First-principles data

| Compound | Space group | System | Theory | Result | lab value |
|---|---|---|---|---|---|
| TaNbO5 | Pm | W substituting for Nb, 1 in 4 | DFT (PBE) | lattice constant a 3.856 Å; lattice constant b 3.879 Å; lattice constant c 6.848 Å; mean distance from the doped site to its 6 nearest neighbours 1.960 Å; change in volume per atom -0.444 % | - |
| TiNbRu4Al2 | R-3m | - | DFT-LDA | lattice constant a 4.271 Å; lattice constant c 20.91 Å | - |
| HgMg4Te5 | I-4 | - | r2SCAN meta-GGA | lattice constant a 10.25 Å; lattice constant c 6.483 Å; density 4.564 g/cm³; mean distance to the nearest neighbour 2.799 Å; shortest distance between two atoms 2.792 Å | - |
| TiZrNTe2 | R3m | - | PBE+D3(BJ) | lattice constant a 3.365 Å; lattice constant c 29.53 Å; density 7.023 g/cm³; mean distance to the nearest neighbour 2.475 Å; mean spacing of the layers 9.842 Å | - |
| TaSiAs | P4/nmm | - | r2SCAN meta-GGA | lattice constant a 3.504 Å; lattice constant c 7.871 Å | a = 3.499, c = 7.857 Å (tetragonal) |
| CoCuSi2 | Pmc21 | Al substituting for Co, 1 in 8 | DFT (PBEsol) | lattice constant a 3.440 Å; lattice constant b 5.681 Å; lattice constant c 5.101 Å; mean distance from the doped site to its 6 nearest neighbours 2.501 Å; change in volume per atom 2.540 % | - |
| silicon nitride (Si3N4) | I4_1/amd | - | r2SCAN meta-GGA | lattice constant a 5.467 Å; lattice constant c 7.731 Å | - |
| TaNbCN | P3m1 | O dopant on a C site, 1 out of 9 | DFT (PBEsol) | lattice constant a 2.969 Å; lattice constant c 5.713 Å; mean distance from the doped site to its 6 nearest neighbours 2.252 Å; change in volume per atom -0.304 % | - |